Formula  Symmetry  System  Method  Remark  Result  lab value
tetragonal Mn2SiO4  I-42m, No. 121  -  LDA  not the ground state  me* 0.40 m_e  -
tetragonal GeBiSbTe4  I-4m2, No. 119  -  LDA  -  minimum optical phonon frequency ω_min at the Γ point (imaginary modes negative) -104.3 cm⁻¹  -
tetragonal TiZrSr2O6  P4mm, No. 99  -  PBEsol  without LO-TO splitting  highest optical phonon frequency at Γ 786 cm⁻¹  -
rhombohedral ordered PbS0.5Se0.5  R-3m, No. 166  under 2 GPa  PBEsol  -  minimum optical phonon frequency ω_min at the Γ point (imaginary modes negative) 59.22 cm⁻¹  -
calcite LuBO3  -  -  MS2  -  mh* (harmonic average over directions) 1.290 m_e  -
O1-NiO2  -  -  r2SCAN+rVV10  -  calculated bandgap 1.1 eV  -
orthorhombic HfSiO4  Cmmm, No. 65  -1.5% [001] uniaxial strain  PBE  -  strain energy 2.715 meV per atom; axial stress under uniaxial loading (tensile positive) -5.603 GPa  -
tetragonal SnTiSr2O6  P4/mmm, No. 123  -  LDA  doubtful: it includes the strain energy of another functional's geometry  formation energy per atom -3.0 eV/atom  -
HfSi2  Fm-3m  -  rev-vdW-DF2  -  formation energy per atom 0.2 eV/atom  -
TaVSe5  P2/m  -  PBEsol  -  mean atomic volume 23 Å3/atom  -
cubic ordered MnHg0.5Cd0.5  Fm-3m, No. 225  -  PBE  -  lattice parameter a 6.586 Å; crystal density 9.830 g/cc; mean nearest-neighbour distance 2.852 Å; shortest center-to-vertex distance in the Mn coordination polyhedron 2.852 Å; longest Mn bond length in the first coordination shell 2.852 Å  -
monoclinic AsPS3  C2/m, No. 12  with the lattice vectors of AsPSe3  optB88-vdW  -  calculated minimum direct band gap 0.737 eV  -
TiW2Se6  R-3  -  LDA  -  average DOS within approximately ±0.2 eV of the Fermi level 0.410 states/eV per atom  -
orthorhombic Hf2Sr2SiCl5  Immm, No. 71  -  PBE  doubtful: it includes the strain energy of another functional's geometry  formation energy per atom -1.7 eV/atom  -
trigonal ordered Cd0.5Zn0.5S  P3m1, No. 156  +1% [0001] uniaxial strain  PBEsol  -  mean atomic volume 22 Å3/atom  -
trigonal YLaO3  P-3m1, No. 164  -  HSEsol  -  calculated bandgap 5.4 eV  -
orthorhombic NbTa2TiO8  Immm, No. 71  -  optB88-vdW  -  formation energy per atom -3.0 eV/atom  -
trigonal W3NbS7Se  P3m1, No. 156  -  optB86b-vdW  -  calculated bandgap 0.0 eV  -
PbBe3O4  P-62c  on the lattice of BaBe3O4  PBEsol  -  calculated minimum direct band gap 3.357 eV  -
wurtzite SiC  -  -  GW (G0W0@LDA)  -  calculated bandgap 3.2 eV  band gap 3.3 eV (2H, 298 K, indirect, approximate)
tetragonal TlS  I4/mcm, No. 140  under 2 GPa  mBJ  -  calculated minimum direct band gap 1.542 eV  TlS (TlS II, α-NaFeO2 type, R-3m): optical gap 1.0 eV (298 K, high-pressure phase retained at ambient pressure, uncertainty 0.1 eV, optical absorption)
trigonal ordered Al0.5Ga0.5Sb  P3m1, No. 156  -  RPBE  -  mean atomic volume 31 Å3/atom  -
α-Ti  -  under 2 GPa  r2SCAN  -  average DOS within approximately ±0.2 eV of the Fermi level 0.885 states/eV per atom; mean Fermi speed 3.209 10⁵ m/s; enthalpy with the P6/mmm phase taken as zero 19.59 meV per atom  -
monoclinic Ga5InAs3Sb3  Cm, No. 8  -  PBEsol  -  lattice parameter a 15.67 Å; lattice parameter b 4.206 Å; c-axis lattice parameter 10.01 Å; crystal density 5.509 g/cc; mean nearest-neighbour distance 2.522 Å; lattice parameter β (conventional cell) 105.8 degrees  -